{"compound": "LiCa2SbO", "space_group": "P4/mmm, #123", "method": "r²SCAN+rVV10", "magnetic moment per atom [μB per atom]": 0.00}
{"compound": "Rh2Zr2O7 (rhodium zirconium oxide)", "space_group": "Fd-3m, #227", "method": "r2SCAN", "magnetic moment per atom [μB per atom]": 0.00}
{"compound": "MgCo6GaGe5 (magnesium cobalt gallium germanide)", "space_group": "P-6m2, #187", "method": "r2SCAN", "magnetic moment per atom [μB per atom]": 0.00}
{"compound": "ReB3 (rhenium boride)", "space_group": "P-6m2, #187", "method": "r2SCAN", "magnetic moment per atom [μB per atom]": 0.00}
{"compound": "CdZnGe2AsP3", "space_group": "P1", "method": "r2SCAN", "magnetic moment per atom [μB per atom]": 0.00}
{"compound": "BeB7As7Te", "space_group": "Pmm2, #25", "method": "HSE06", "magnetic moment per atom [μB per atom]": 0.00}
{"compound": "LiZn3 intermetallic", "space_group": "P-3m1, #164", "method": "r2SCAN", "magnetic moment per atom [μB per atom]": 0.00}
{"compound": "Cs9Sc(BO3)4", "space_group": "C2", "method": "r2SCAN", "magnetic moment per atom [μB per atom]": 0.00}
{"compound": "Ag2PbSe3 (silver lead selenide)", "space_group": "Cmc21, #36", "method": "r²SCAN+rVV10", "magnetic moment per atom [μB per atom]": 0.00}
{"compound": "NaCu3O2", "space_group": "Ibam", "method": "r2SCAN", "magnetic moment per atom [μB per atom]": 0.00}
{"compound": "NaAsP2O7", "space_group": "P1, #1", "method": "r2SCAN", "magnetic moment per atom [μB per atom]": 0.00}
{"compound": "BaSrMn2O6 (barium strontium manganese oxide)", "space_group": "Fm-3m, #225", "method": "r²SCAN+U", "magnetic moment per atom [μB per atom]": 0.00}
{"compound": "TiO2 (titanium oxide)", "space_group": "C2/m, #12", "method": "r2SCAN", "magnetic moment per atom [μB per atom]": 0.00}
{"compound": "SrMg2P2 (strontium magnesium phosphide)", "space_group": "P-3m1, #164", "method": "HSE06", "magnetic moment per atom [μB per atom]": 0.00}
{"compound": "Sc3As2S", "space_group": "Immm, #71", "method": "r²SCAN+rVV10", "magnetic moment per atom [μB per atom]": 0.00}
{"compound": "Tl4HfTiO6 (thallium hafnium titanium oxide)", "space_group": "Amm2, #38", "method": "HSE06", "magnetic moment per atom [μB per atom]": 0.00}
{"compound": "Pb2Dy2O7 (lead dysprosium oxide)", "space_group": "Fd-3m, #227", "method": "r2SCAN", "remark": "4f moments left out", "magnetic moment per atom [μB per atom]": 0.00}
{"compound": "V2Be3Zn intermetallic", "space_group": "P63/mmc, #194", "method": "PBEsol", "magnetic moment per atom [μB per atom]": 0.00}
{"compound": "perovskite SrHfS3", "method": "r²SCAN+rVV10", "magnetic moment per atom [μB per atom]": 0.00}
{"compound": "TlCu3In6GeTeSe12", "space_group": "R3, #146", "method": "r²SCAN+rVV10", "magnetic moment per atom [μB per atom]": 0.00}
{"compound": "CsTlCu2O2", "space_group": "Imm2", "method": "r²SCAN+U", "magnetic moment per atom [μB per atom]": 0.00}
{"compound": "La2PbN (lanthanum lead nitride)", "space_group": "P4/nmm, #129", "method": "LDA", "magnetic moment per atom [μB per atom]": 0.00}
{"compound": "Hf3NbB2BiS", "space_group": "P3m1, #156", "method": "r2SCAN", "magnetic moment per atom [μB per atom]": 0.00}
{"compound": "In5SnSb3Te", "space_group": "P1, #1", "method": "r²SCAN+rVV10", "magnetic moment per atom [μB per atom]": 0.00}
{"compound": "half-Heusler HfCoSb", "space_group": "F-43m", "method": "optB86b-vdW", "magnetic moment per atom [μB per atom]": 0.00}
{"compound": "Fe2P-type Mn2P", "space_group": "P-62m, #189", "method": "r2SCAN", "remark": "the magnetic order is undecided", "magnetic moment per atom [μB per atom]": 1.37}
{"compound": "NaTaW2Si6N12", "space_group": "P63/mcm", "method": "r2SCAN", "magnetic moment per atom [μB per atom]": 0.00}
{"compound": "Rh2SiAsPTe", "space_group": "P21", "method": "HSEsol", "magnetic moment per atom [μB per atom]": 0.00}
{"compound": "BaAgP3 (barium silver phosphide)", "space_group": "P212121, #19", "method": "r2SCAN", "magnetic moment per atom [μB per atom]": 0.00}
{"compound": "CaAl2As2 (calcium aluminum arsenide)", "space_group": "R-3m, #166", "method": "HSE06+D3", "magnetic moment per atom [μB per atom]": 0.00}
{"compound": "Ca9Sn3O2", "space_group": "P-3m1", "method": "r2SCAN", "magnetic moment per atom [μB per atom]": 0.00}
{"compound": "InAlSe3 (indium aluminum selenide)", "space_group": "Cmc21, #36", "method": "rev-vdW-DF2", "magnetic moment per atom [μB per atom]": 0.00}